Within r2SCAN meta-GGA, V<sub>4</sub>GaC<sub>3</sub> in P6<sub>3</sub>/mmc, no. 194 is found to have a resistivity ρ at 300 K of 33.0 μΩ cm. Within r2SCAN meta-GGA, In<sub>4</sub>Sn<sub>3</sub>O<sub>12</sub> in P1, no. 1 is found to have an average second-order on-site IFC of In atoms of 252 N/m, an average second-order on-site IFC of Sn atoms of 379 N/m and an average second-order on-site IFC of O atoms of 209 N/m. Within r2SCAN meta-GGA, SrHfWO<sub>6</sub> in P-31c, no. 163 (at a temperature of 300 K) is found to have a cubic-to-harmonic force ratio in percent at classical thermal displacements of 15, a percentage contribution of four-phonon processes to the scattering of heat-carrying phonons of 7 and a percentage of lattice thermal conductivity from wave-like tunnelling of 9. Within HSE06 + SOC, electron carriers in gray As is found to have a Seebeck coefficient at 900 K and a carrier concentration of 1e+18 cm⁻³ of 14 μV K⁻¹, a Seebeck coefficient at 900 K and a carrier concentration of 1e+19 cm⁻³ of 14 μV K⁻¹, a Seebeck coefficient at 900 K and a carrier concentration of 1e+20 cm⁻³ of 10 μV K⁻¹ and a Seebeck coefficient at 900 K and a carrier concentration of 1e+21 cm⁻³ of -61 μV K⁻¹.